Simulation summary

Calculations on the reaction O-H* + Ti(OiPr)4 → O-Ti(OiPr)3* + iPrOH (first ligand exchange) on amorphous HfO₂ with 6.7 OH/nm² (1.19 nm² simulation cell) with HSE06-D3(BJ)//r²SCAN+rVV10 (remark: r2SCAN+rVV10 missed its lab check on barriers; one patch of a glass that a learned potential made) yield an overall energy barrier including desorption (largest rise from any state to a later one) of 1.45 eV.
With r²SCAN+rVV10 on rescaled rev-vdW-DF2 geometries, we obtain for inward transport of hydrogen atoms at the (100)-oriented copper surface (H coverage 1.7 atoms/nm², from the most stable surface site to the most stable subsurface site up to 2.15 Å deep) an overall electronic energy barrier (w/o ZPVE) of 1.15 eV.
With rev-vdW-DF2//r²SCAN+rVV10, we obtain for the reaction N-H* + ZrCp(NMe2)3 → N-Zr(C5H5)(NMe2)2* + HNMe2 (first ligand exchange) on NH₂/H-terminated AlN(10-10), with one NH₂ per surface Al and one H per surface N (0.93 nm² simulation cell) (remark: r2SCAN+rVV10 missed its lab check on barriers; includes a rearrangement after desorption) an overall energy barrier including desorption (largest rise from any state to a later one) of 1.05 eV.
With rev-vdW-DF2, we obtain for inward diffusion of H at the Al-terminated γ-TiAl(110) surface (indices of the four-atom cell, 1.5 H atoms/nm², from its most stable site up to 2.15 Å deep to that 2.15 to 4.3 Å deep) (remark: not checked against measurements) an overall electronic energy barrier (w/o ZPVE) of 0.46 eV, a ZPE(TS) − ZPE(IS) of 0.05 eV and a pre-exponential factor at 300 °C of 5.8e+12 s⁻¹.